Computed values

Calculations on the hafnium cobalt phosphide HfCo<sub>4</sub>P<sub>2</sub> (P4<sub>2</sub>/mnm) with PBE yield a maximum spin magnetic moment on a single atom of 0.290 μ_B.

With r2SCAN, we obtain for the magnesium manganese selenide MgMn<sub>3</sub>Se<sub>4</sub> (P-4m2) a maximum spin magnetic moment on a single atom of 4.169 μ_B.